Relaxed structures from a DFT study of Zn on Hf's site near the interface of amorphous HfO2 on amorphous InGaZnO4

They can include metastable forms and reference structures, such as a clean host or a free molecule. Learned potentials proposed many of the starting structures, and made any amorphous part.

A periodic cell (Ga20Hf39In20O160Zn21, charge -2), relaxed in r2SCAN:
260
Lattice="11 0 0 0 11 0 0 0 26.3517" pbc="T T T"
O 8.581 8.079 0.033
O 7.844 1.036 0.104
O 5.936 8.682 0.067
In 1.482 9.337 0.104
O 4.377 5.849 0.424
O 4.57 0.371 0.584
O 3.308 8.394 0.608
Ga 0.846 4.247 0.737
O 10.309 5.409 0.864
Zn 5.167 2.15 1.014
In 9.215 2.416 1.006
O 0.167 7.854 1.165
Zn 7.091 7.654 1.424
O 7.241 5.535 1.56
O 7.674 9.831 1.59
In 4.811 9.665 1.728
In 9.737 9.444 1.787
In 1.958 1.054 1.898
O 0.787 10.3 1.884
O 1.848 5.412 1.951
Zn 7.249 0.623 2.076
O 0.822 2.886 2.081
In 3.601 6.755 2.121
O 3.644 2.278 2.322
O 6.686 2.554 2.254
Ga 8.973 5.607 2.358
Zn 6.125 4.345 2.613
Ga 0.701 6.785 2.575
O 8.75 7.475 2.578
O 9.184 3.777 2.744
O 5.368 7.827 2.692
O 9.148 1.091 2.764
Zn 2.928 3.925 2.915
O 3.228 10.485 2.934
O 2.015 7.866 3.198
O 5.86 10.956 3.405
O 4.578 5.016 3.454
Ga 1.616 9.668 3.595
O 10.523 5.938 3.711
Zn 4.221 0.995 3.765
In 0.109 3.859 3.842
Zn 8.079 2.494 3.868
O 10.333 9.347 3.936
O 1.209 0.66 4.127
O 7.691 5.922 4.538
In 10.166 0.414 4.577
O 2.006 4.108 4.631
In 5.792 7.061 4.584
In 9.089 7.683 4.621
Ga 6.787 10.353 4.857
O 3.701 6.843 5.011
O 7.181 8.608 5.062
O 10.209 2.661 5.249
O 6.824 3.148 5.184
O 8.171 0.565 5.308
O 3.704 1.782 5.454
O 2.041 9.455 5.483
In 3.677 4.822 5.588
Ga 7.267 4.763 5.897
In 1.989 0.651 6.112
Zn 5.398 2.139 6.139
Ga 3.001 8.037 6.16
O 5.647 5.567 6.322
O 5.926 0.084 6.351
O 9.891 7.568 6.544
O 10.939 10.775 6.522
O 4.695 8.492 6.839
Zn 0.395 8.84 6.777
Ga 10.613 3.085 6.985
Ga 7.717 0.968 7.099
O 8.328 4.899 7.415
O 1.797 7.451 7.42
O 0.053 4.798 7.475
Ga 4.842 10.165 7.525
O 3.266 4.494 7.608
Ga 9.731 6.122 7.623
O 0.976 1.953 7.652
Zn 5.573 6.97 7.686
O 6.437 2.21 7.778
O 9.168 2.179 7.787
O 3.117 10.79 7.754
Zn 1.737 5.63 8.092
O 8.434 10.624 8.148
In 10.385 0.42 8.458
O 7.21 7.255 8.679
In 7.786 3.466 8.938
O 0.58 9.567 8.87
O 5.73 10.413 9.097
Zn 2.026 2.294 9.184
O 4.52 6.45 9.246
Ga 4.198 4.541 9.269
In 7.544 9.175 9.268
Ga 2.36 10.015 9.278
O 10.242 6.706 9.355
Zn 5.501 1.398 9.472
O 3.928 2.683 9.583
O 6.09 4.47 10.008
O 3.625 8.915 10.012
O 2.409 5.4 10.118
Ga 10.886 8.358 10.097
O 2.157 0.479 10.324
O 7.18 1.965 10.314
O 10.094 0.953 10.435
In 6.324 6.579 10.543
Ga 3.159 7.144 10.528
O 9.051 3.969 10.568
O 9.256 9.052 10.626
Ga 9.636 5.694 10.789
O 1.321 2.774 10.959
O 1.391 7.897 11.071
O 6.472 8.741 11.089
Ga 4.925 9.846 11.098
O 5.065 0.676 11.342
In 8.311 0.619 11.362
Zn 0.652 0.604 11.574
In 3.389 1.839 11.593
Ga 1.71 4.424 11.644
O 8.176 6.422 11.619
Zn 6.748 3.295 11.727
O 0.014 5.231 11.904
O 4.539 6.738 11.871
O 3.485 3.912 12.162
In 9.895 3.197 12.407
O 0.271 9.921 12.538
In 8.57 8.432 12.567
O 4.236 9.409 12.779
O 7.956 2.141 12.889
Ga 4.459 5.228 12.887
Ga 1.065 8.305 12.958
O 7.977 10.469 13.005
O 6.172 4.502 13.119
O 10.796 1.533 13.197
O 2.647 0.995 13.333
O 2.02 6.67 13.432
O 10.389 7.478 13.361
Zn 5.521 8.249 13.488
O 1.171 3.9 13.586
Zn 7.757 5.751 13.679
O 7.207 7.586 13.84
O 9.402 4.573 13.943
Zn 10.337 10.689 13.969
Hf 0.223 5.708 14.121
Zn 3.296 10.305 14.163
Hf 1.446 2.115 14.472
Hf 7.417 0.925 14.602
O 4.267 5.51 14.715
O 1.856 8.842 14.716
O 5.651 2.223 15.048
Hf 2.99 7.126 15.263
O 4.707 8.212 15.318
O 8.982 10.837 15.339
Hf 5.661 4.2 15.392
O 0.69 0.293 15.49
O 7.347 5.141 15.6
O 8.429 2.311 15.693
O 6.097 10.799 15.719
O 2.894 2.615 15.844
O 1.649 5.644 15.808
O 0.085 2.76 15.911
O 10.195 5.985 15.891
O 3.352 10.724 16.059
Hf 9.194 4.228 16.152
Hf 9.999 1.121 16.539
Hf 4.542 1.239 16.534
Hf 1.31 9.719 16.721
Hf 5.85 9.007 16.789
O 7.507 7.977 16.897
O 2.4 7.84 17.124
O 10.807 8.229 17.09
O 5.399 4.237 17.324
Hf 0.601 6.387 17.438
Hf 1.781 3.331 17.492
O 10.894 4.306 17.626
O 10.513 10.578 17.764
O 8.297 4.572 17.881
O 5.087 7.373 17.896
O 5.872 1.441 18.033
Hf 6.742 6.07 18.143
Hf 9.037 8.7 18.106
O 9.322 1.91 18.265
O 3.482 2.249 18.265
O 2.255 10.252 18.348
O 2.117 5.12 18.539
O 5.103 9.892 18.514
O 7.944 10.342 18.484
O 1.027 1.969 18.665
Hf 3.528 8.476 19.027
Hf 5.246 3.174 19.168
O 8.125 7.144 19.175
Hf 9.835 3.684 19.257
O 10.58 6.125 19.268
Hf 9.707 0.336 19.618
Hf 2.575 0.813 19.704
O 5.823 5.273 19.683
O 1.657 7.742 19.684
Hf 6.331 0.196 19.757
O 9.987 9.014 19.893
O 6.85 2.466 20.197
O 4.578 1.246 20.363
O 8.554 4.677 20.379
Hf 1.38 5.743 20.376
O 0.555 0.15 20.611
O 4.269 7.565 20.643
O 3.038 9.912 20.605
O 9.707 2.134 20.72
O 0.384 4.012 20.68
O 4.185 3.791 20.792
O 8.135 0.101 20.863
Hf 9.259 6.527 20.87
Hf 0.743 9.094 21.097
O 2.286 1.967 21.407
O 6.022 9.872 21.422
Hf 4.663 5.7 21.589
O 0.134 6.944 21.728
Hf 7.597 3.513 21.768
O 7.97 7.705 21.821
Hf 0.374 2.17 21.869
O 2.564 5.879 21.952
Hf 4.198 9.216 22.247
Hf 4.178 2.312 22.323
O 6.503 5.146 22.278
Hf 8.03 9.693 22.356
O 10.117 9.499 22.452
O 2.073 8.614 22.575
O 8.973 5.357 22.676
O 4.1 0.231 22.832
O 6.193 2.364 22.904
O 5.141 7.409 23.068
O 8.772 2.747 23.227
O 4.183 4.279 23.22
O 0.514 3.41 23.447
O 0.531 0.873 23.515
Hf 7.296 6.636 23.515
Hf 1.495 6.89 23.491
O 8.386 0.091 23.922
O 7.441 8.657 24.078
Zn 10.413 10.411 24.166
O 3.337 2.113 24.31
Hf 9.713 4.282 24.286
O 3.875 9.268 24.441
Hf 7.356 1.794 24.546
O 0.146 5.747 24.564
O 3.014 6.368 24.651
O 6.078 0.2 24.824
Hf 4.112 0.197 24.904
Hf 1.36 2.118 24.873
O 5.921 5.926 24.904
O 0.59 8.246 24.89
O 8.581 5.941 25.017
Hf 4.025 4.464 25.189
Hf 4.606 7.52 25.311
O 8.285 3.438 25.624
O 5.546 3.231 25.812
Hf 7.737 9.901 25.755
Hf 10.164 7.036 25.881
O 1.999 0.447 25.998
O 10.785 2.932 25.977
O 2.255 3.776 25.974
O 9.89 10.236 26.037
Zn 6.964 4.812 26.132

A periodic cell (Ga20Hf39In20O160Zn21, charge -2), relaxed in r2SCAN:
260
Lattice="11 0 0 0 11 0 0 0 26.3517" pbc="T T T"
O 8.036 1.11 0.023
O 6.093 8.495 0.073
O 0.193 1.102 0.237
In 1.697 9.343 0.186
O 4.386 5.795 0.426
O 5.171 0.206 0.52
Ga 0.821 4.393 0.719
O 3.451 8.332 0.652
O 10.349 5.64 0.894
Zn 5.062 2.098 1.026
In 9.587 2.239 1.008
O 0.224 7.956 1.128
Zn 6.955 7.515 1.518
O 7.691 9.855 1.5
O 7.176 5.47 1.571
In 1.694 1.095 1.844
In 4.852 9.624 1.79
O 1.846 5.46 1.945
In 9.723 9.516 1.852
Zn 7.21 0.667 1.958
O 0.78 10.208 1.95
O 0.754 3.051 2.126
O 3.493 2.174 2.219
Ga 8.965 5.577 2.208
In 3.62 6.668 2.167
O 8.721 7.483 2.335
O 6.518 2.475 2.361
Ga 0.665 6.816 2.508
O 9.158 3.761 2.677
Zn 6.075 4.3 2.661
O 9.147 1.027 2.774
O 5.362 7.781 2.759
Zn 2.812 3.829 2.897
O 3.238 10.476 2.852
O 2.009 7.842 3.194
O 4.466 4.909 3.437
O 5.862 10.918 3.395
Ga 1.709 9.655 3.578
Zn 4.193 0.991 3.684
O 10.446 6.02 3.674
Zn 8.037 2.486 3.791
In 0.023 3.954 3.885
O 10.179 9.34 3.961
O 1.194 0.647 4.107
O 7.639 5.979 4.529
In 9.057 7.639 4.538
In 10.153 0.411 4.605
O 1.945 4.106 4.642
In 5.767 7.154 4.715
Ga 6.81 10.392 4.847
O 3.682 6.825 4.998
O 7.21 8.647 5.044
O 6.816 3.19 5.144
O 8.162 0.617 5.32
O 10.192 2.673 5.255
O 3.713 1.787 5.396
O 2.058 9.461 5.459
In 3.654 4.792 5.555
Ga 7.256 4.789 5.882
In 1.998 0.665 6.088
Zn 5.414 2.141 6.085
Ga 2.98 8.023 6.146
O 5.922 0.091 6.343
O 5.631 5.575 6.329
O 9.877 7.548 6.499
O 10.952 10.77 6.521
O 4.708 8.474 6.789
Zn 0.359 8.828 6.756
Ga 10.611 3.086 6.987
Ga 7.714 0.982 7.112
O 8.32 4.908 7.402
O 1.78 7.457 7.408
O 0.046 4.799 7.479
Ga 4.841 10.154 7.497
O 0.981 1.953 7.64
O 3.265 4.511 7.596
Ga 9.726 6.13 7.61
Zn 5.553 6.956 7.716
O 3.114 10.771 7.727
O 6.429 2.227 7.757
O 9.171 2.184 7.803
Zn 1.731 5.632 8.085
O 8.433 10.626 8.145
In 10.387 0.416 8.458
O 7.195 7.261 8.688
In 7.778 3.476 8.931
O 0.571 9.559 8.862
O 5.718 10.406 9.076
Zn 2.017 2.296 9.182
Ga 4.186 4.543 9.268
O 4.507 6.45 9.265
In 7.538 9.182 9.273
Ga 2.352 10.016 9.259
O 10.231 6.705 9.352
Zn 5.496 1.4 9.456
O 3.922 2.687 9.571
O 6.086 4.479 10.013
O 3.611 8.911 9.999
O 2.394 5.404 10.124
Ga 10.879 8.357 10.095
O 2.148 0.48 10.305
O 7.172 1.968 10.303
O 10.098 0.951 10.431
Ga 3.145 7.145 10.544
O 9.013 3.977 10.593
In 6.322 6.587 10.559
O 9.251 9.054 10.627
Ga 9.624 5.698 10.792
O 1.333 2.776 10.963
O 1.378 7.898 11.08
O 6.46 8.753 11.091
Ga 4.907 9.85 11.082
O 5.053 0.677 11.319
In 8.314 0.638 11.362
Zn 0.652 0.611 11.577
In 3.385 1.847 11.585
O 8.175 6.44 11.628
Zn 6.77 3.329 11.717
Ga 1.703 4.428 11.658
O 10.995 5.224 11.915
O 4.536 6.742 11.886
O 3.489 3.919 12.163
In 9.88 3.222 12.443
O 0.265 9.93 12.546
In 8.575 8.444 12.574
O 4.218 9.415 12.763
O 7.951 2.158 12.89
Ga 4.469 5.225 12.897
Ga 1.058 8.314 12.966
O 7.997 10.487 13.01
O 6.191 4.521 13.137
O 10.79 1.545 13.198
O 2.638 1.002 13.323
O 2.011 6.674 13.436
O 10.385 7.484 13.381
Zn 5.511 8.25 13.46
O 1.168 3.912 13.596
Zn 7.763 5.776 13.73
O 7.203 7.606 13.845
O 9.391 4.592 13.983
Zn 10.329 10.704 13.974
Hf 0.218 5.72 14.147
Zn 3.294 10.315 14.155
Hf 1.444 2.121 14.476
Hf 7.423 0.944 14.611
O 4.268 5.506 14.724
O 1.861 8.852 14.714
O 5.657 2.236 15.053
Hf 2.996 7.134 15.258
O 4.713 8.214 15.295
Hf 5.671 4.212 15.407
O 8.984 10.853 15.356
O 0.692 0.306 15.5
O 8.43 2.329 15.705
O 7.347 5.174 15.677
O 6.102 10.812 15.714
O 2.895 2.612 15.844
O 1.654 5.66 15.82
O 0.08 2.775 15.909
O 10.201 5.995 15.926
O 3.36 10.727 16.051
Hf 9.213 4.234 16.206
Hf 4.549 1.245 16.538
Hf 10.006 1.137 16.553
Hf 1.336 9.733 16.724
Hf 5.862 9.008 16.762
O 7.547 8.037 16.878
O 2.432 7.857 17.118
O 10.839 8.242 17.104
O 5.374 4.222 17.328
Hf 1.799 3.333 17.497
Hf 0.633 6.401 17.469
O 10.925 4.316 17.635
O 10.523 10.587 17.788
O 8.33 4.58 17.948
O 5.124 7.371 17.878
O 5.878 1.448 18.034
Hf 6.774 6.068 18.137
Hf 9.062 8.733 18.101
O 9.359 1.969 18.266
O 3.488 2.246 18.268
O 2.275 10.27 18.35
O 2.15 5.116 18.549
O 5.146 9.897 18.497
O 7.997 10.388 18.528
O 1.042 1.971 18.665
Hf 3.572 8.489 19.019
Hf 5.237 3.178 19.173
O 8.144 7.151 19.15
Hf 9.902 3.754 19.315
O 10.624 6.082 19.303
Hf 9.731 0.409 19.616
Hf 2.578 0.827 19.728
O 5.873 5.248 19.682
O 1.696 7.735 19.658
Hf 6.355 0.219 19.759
O 10.009 8.859 19.908
O 6.879 2.484 20.166
O 4.59 1.277 20.373
Hf 1.428 5.733 20.398
O 8.669 4.756 20.501
O 0.563 0.113 20.592
O 4.316 7.571 20.625
O 3.092 9.922 20.584
O 9.789 2.16 20.699
O 4.176 3.812 20.797
O 0.456 4.017 20.754
O 8.174 0.147 20.89
Hf 9.292 6.678 20.89
Hf 0.782 9.085 21.048
O 6.042 9.919 21.411
O 2.266 1.948 21.456
Hf 4.702 5.716 21.599
Hf 7.57 3.547 21.723
O 0.208 6.965 21.731
O 7.907 7.793 21.803
Hf 0.362 2.201 21.99
O 2.608 5.931 21.98
Hf 4.251 9.232 22.242
O 6.54 5.186 22.278
Hf 4.155 2.337 22.355
O 10.13 9.434 22.412
Hf 8.06 9.746 22.375
O 2.132 8.68 22.552
O 4.109 0.245 22.837
O 8.99 5.636 22.801
O 6.244 2.406 22.888
O 8.915 2.832 23.078
O 5.129 7.388 23.051
O 4.192 4.276 23.225
O 0.525 3.439 23.545
Hf 7.292 6.722 23.54
Hf 1.557 6.983 23.467
O 0.493 0.857 23.61
O 8.581 0.085 23.964
O 7.348 8.749 24.083
Zn 10.514 10.225 24.162
O 3.299 2.119 24.339
Hf 9.755 4.415 24.264
Hf 7.548 1.847 24.433
O 4.045 9.274 24.454
O 6.204 0.311 24.627
O 0.14 5.985 24.58
O 2.995 6.364 24.685
Hf 4.196 0.241 24.875
O 5.929 5.908 24.88
O 0.717 8.502 24.853
Hf 1.236 2.029 25.084
Hf 3.947 4.396 25.198
O 8.542 6.388 25.203
O 8.164 3.632 25.327
Hf 4.625 7.453 25.306
Hf 7.461 10.02 25.736
Hf 10.205 7.284 25.825
O 5.448 3.228 25.895
O 10.673 3.413 25.906
O 9.414 9.248 25.927
O 2.454 0.278 26.031
O 2.232 3.715 26.055
Zn 6.827 4.742 26.154

A periodic cell (Ga20Hf39In20O160Zn21, charge -2), relaxed in r2SCAN:
260
Lattice="11 0 0 0 11 0 0 0 26.3517" pbc="T T T"
O 7.897 1.051 0.083
O 6.042 8.448 0.093
In 1.651 9.368 0.155
O 4.351 5.746 0.443
O 5.11 0.166 0.532
Ga 0.831 4.321 0.705
O 3.394 8.319 0.658
In 9.615 2.054 0.894
O 10.381 5.602 0.899
Zn 5.153 2.07 1.01
O 0.197 7.958 1.15
O 7.175 5.445 1.605
Zn 6.96 7.516 1.554
O 7.619 9.784 1.551
In 9.687 9.503 1.837
In 4.822 9.585 1.8
In 1.875 1.037 1.894
O 0.739 10.284 1.878
Zn 7.209 0.615 2.02
O 0.702 2.824 1.989
O 1.822 5.348 1.994
Ga 8.975 5.514 2.208
In 3.588 6.651 2.161
O 3.606 2.183 2.254
O 8.736 7.435 2.349
O 6.535 2.438 2.406
Ga 0.632 6.758 2.481
O 9.188 0.92 2.711
O 9.195 3.691 2.65
Zn 6.124 4.266 2.739
O 5.332 7.752 2.768
Zn 2.921 3.827 2.901
O 3.202 10.454 2.871
O 1.972 7.805 3.168
O 5.841 10.864 3.415
O 4.511 4.918 3.479
Ga 1.621 9.612 3.567
Zn 4.233 0.956 3.724
O 10.449 5.938 3.668
Zn 8.088 2.464 3.787
In 0.066 3.845 3.788
O 10.275 9.288 3.933
O 1.202 0.614 4.111
O 7.633 5.942 4.528
In 9.082 7.589 4.521
In 10.165 0.373 4.589
O 1.963 4.007 4.601
In 5.755 7.109 4.71
Ga 6.816 10.343 4.852
O 3.654 6.795 5.007
O 7.229 8.601 5.019
O 6.835 3.167 5.138
O 10.204 2.631 5.215
O 8.167 0.594 5.28
O 3.724 1.748 5.418
O 2.037 9.421 5.449
In 3.63 4.77 5.57
Ga 7.255 4.766 5.891
In 2 0.624 6.088
Zn 5.428 2.127 6.085
Ga 2.975 8.005 6.155
O 5.945 0.064 6.342
O 5.625 5.549 6.335
O 9.887 7.521 6.482
O 10.943 10.746 6.511
O 4.716 8.457 6.769
Zn 0.361 8.806 6.754
Ga 10.623 3.061 6.948
Ga 7.725 0.964 7.089
O 8.32 4.895 7.405
O 1.784 7.442 7.429
O 0.053 4.772 7.456
Ga 4.851 10.132 7.493
O 0.986 1.929 7.622
O 3.246 4.481 7.601
Ga 9.738 6.104 7.596
O 6.443 2.208 7.75
Zn 5.558 6.942 7.712
O 3.118 10.734 7.718
O 9.178 2.169 7.773
Zn 1.722 5.618 8.106
O 8.439 10.606 8.12
In 10.388 0.402 8.45
O 7.191 7.258 8.688
In 7.789 3.457 8.927
O 0.573 9.549 8.854
O 5.723 10.395 9.07
Zn 2.025 2.284 9.163
Ga 4.191 4.529 9.265
O 4.502 6.434 9.254
O 10.239 6.689 9.336
In 7.543 9.178 9.272
Ga 2.354 9.998 9.261
Zn 5.502 1.383 9.45
O 3.93 2.671 9.562
O 6.09 4.469 10.002
O 3.62 8.9 10.001
O 2.388 5.396 10.116
Ga 10.882 8.342 10.085
O 2.15 0.469 10.296
O 7.173 1.958 10.303
O 10.091 0.941 10.421
Ga 3.144 7.135 10.538
O 9.026 3.966 10.579
In 6.318 6.58 10.557
O 9.257 9.04 10.62
Ga 9.626 5.691 10.782
O 1.339 2.763 10.945
O 1.382 7.899 11.074
O 6.467 8.75 11.092
Ga 4.91 9.836 11.095
O 5.053 0.665 11.315
In 8.313 0.635 11.37
Zn 0.651 0.619 11.568
In 3.387 1.838 11.577
Ga 1.702 4.413 11.647
O 8.176 6.43 11.62
Zn 6.751 3.318 11.713
O 0 5.223 11.904
O 4.53 6.738 11.872
O 3.494 3.917 12.142
In 9.871 3.221 12.44
O 0.274 9.943 12.549
In 8.577 8.442 12.571
O 4.221 9.41 12.778
O 7.945 2.159 12.89
Ga 4.456 5.229 12.894
Ga 1.061 8.325 12.965
O 8.011 10.485 13.02
O 6.178 4.521 13.122
O 10.799 1.557 13.193
O 2.647 1.013 13.327
O 2.015 6.692 13.441
O 10.39 7.487 13.364
Zn 5.516 8.262 13.493
O 1.185 3.919 13.583
Zn 7.756 5.768 13.699
O 7.206 7.603 13.84
O 9.399 4.596 13.968
Zn 10.336 10.719 13.978
Hf 0.226 5.723 14.132
Zn 3.295 10.323 14.164
Hf 1.454 2.133 14.48
Hf 7.43 0.954 14.625
O 4.263 5.525 14.718
O 1.852 8.864 14.727
O 5.663 2.253 15.064
Hf 2.987 7.148 15.273
O 4.707 8.228 15.319
Hf 5.664 4.229 15.41
O 8.998 10.878 15.364
O 0.699 0.327 15.506
O 7.35 5.172 15.63
O 8.438 2.347 15.71
O 6.111 10.823 15.723
O 2.901 2.641 15.845
O 1.648 5.663 15.819
O 0.091 2.805 15.909
O 10.196 6.014 15.902
O 3.368 10.748 16.054
Hf 9.197 4.26 16.191
Hf 4.549 1.267 16.544
Hf 10.018 1.164 16.566
Hf 1.314 9.745 16.734
Hf 5.848 9.031 16.793
O 7.526 8.04 16.922
O 2.396 7.865 17.132
O 10.805 8.265 17.115
O 5.392 4.264 17.335
Hf 1.791 3.372 17.493
Hf 0.598 6.42 17.451
O 10.898 4.343 17.644
O 10.518 10.61 17.793
O 8.308 4.621 17.93
O 5.094 7.396 17.898
O 5.875 1.465 18.041
Hf 9.047 8.747 18.146
Hf 6.749 6.109 18.166
O 9.338 1.975 18.278
O 3.49 2.285 18.268
O 2.28 10.286 18.34
O 5.129 9.916 18.52
O 7.976 10.402 18.536
O 1.038 1.991 18.632
O 2.118 5.17 18.55
Hf 3.535 8.516 19.046
Hf 5.25 3.197 19.176
O 8.113 7.191 19.209
Hf 9.855 3.755 19.301
O 10.583 6.173 19.291
Hf 9.714 0.406 19.637
Hf 2.584 0.844 19.704
O 5.851 5.289 19.698
O 1.662 7.808 19.711
Hf 6.343 0.225 19.785
O 9.978 8.999 19.958
O 6.878 2.505 20.186
O 4.593 1.283 20.374
Hf 1.39 5.811 20.385
O 8.619 4.755 20.479
O 0.573 0.167 20.58
O 4.288 7.59 20.648
O 3.084 9.955 20.601
O 9.761 2.179 20.719
O 0.415 4.077 20.702
O 4.2 3.824 20.8
O 8.156 0.157 20.915
Hf 9.26 6.643 20.915
Hf 0.734 9.159 21.145
O 2.296 2.032 21.37
O 6.028 9.922 21.434
Hf 4.665 5.723 21.601
Hf 7.554 3.569 21.761
O 0.15 7.003 21.76
Hf 0.403 2.25 21.909
O 7.955 7.805 21.868
O 2.566 5.928 21.974
Hf 4.145 2.336 22.344
O 6.503 5.211 22.291
Hf 4.225 9.242 22.257
Hf 8.066 9.773 22.418
O 10.141 9.553 22.541
O 2.122 8.666 22.576
O 4.063 0.242 22.845
O 8.934 5.559 22.8
O 6.195 2.422 22.896
O 5.096 7.397 23.089
O 8.803 2.834 23.169
O 4.159 4.282 23.219
O 0.674 0.877 23.409
O 0.448 3.437 23.52
Hf 1.522 6.965 23.491
Hf 7.263 6.723 23.563
O 8.469 0.131 24.009
O 7.298 8.753 24.101
O 3.287 2.126 24.319
Hf 9.702 4.399 24.312
Zn 10.4 10.567 24.303
Hf 7.417 1.891 24.507
O 3.969 9.278 24.5
O 6.113 0.304 24.64
O 0.102 5.941 24.576
O 2.972 6.317 24.692
Hf 4.136 0.249 24.889
O 5.9 5.886 24.9
O 0.726 8.412 24.9
Hf 1.179 2.009 24.994
Hf 3.947 4.356 25.186
O 8.532 6.33 25.197
Hf 4.574 7.436 25.308
O 8.191 3.584 25.48
O 5.497 3.158 25.825
Hf 10.197 7.276 25.834
Hf 7.376 9.996 25.766
O 10.701 3.321 25.916
O 10.839 0.776 25.975
O 2.231 3.674 26.03
O 9.298 9.159 25.979
O 2.397 0.392 26.135
Zn 6.824 4.755 26.181
